Computed values

| compound | space group | system | functional | remark | E_f [eV] |
|---|---|---|---|---|---|
| Sc6Cu2O | P21/c | neutral V(O) center, pure-element reservoirs, 36-atom supercell | PBEsol | - | 6.5 |
| Zr3S4Te2 | P3m1 | neutral V(Zr) center (site 2 of 3), pure-element reservoirs, 36-atom supercell | rev-vdW-DF2 | doubtful: it includes the strain energy of another functional's geometry | 4.8 |
| Mg3Y3PdAuCu | P3 | neutral Y vacancy, 27-atom cell, from the pure elements | r²SCAN+SOC | doubtful: it includes the strain energy of another functional's geometry | 2.8 |
| Zn2Cr3GaSe8 | R-3m | neutral V(Zn) center, pure-element reservoirs, 28-atom supercell | r²SCAN+rVV10 | not the ground state; doubtful: it includes the strain energy of another functional's geometry | 2.7 |